First-principles data

Calculations on a sheet of WMoSe4 (Pmma) (2 layers) with LDA yield an E_vac − E_CBM of 4.25 eV.
Calculations on the (110) surface plane of tetragonal LiCuO (#139) (18.1 Å thin film) with RPBE yield an E_vac − E_CBM of 2.21 eV.
With LDA, we obtain for the (110) surface plane of 3C-carborundum (7.7 Å layer with hydrogen surface passivation) an E_vac − E_CBM of 3.32 eV.
With PBEsol, we obtain for the (001) surface plane of titanium(IV) oxide-B (18.8 Å thin film) an E_vac − E_CBM of 4.44 eV. In experiments on TiO2 (phase not stated), the electron affinity is 4.2 eV (approximate, solar cell photoanode).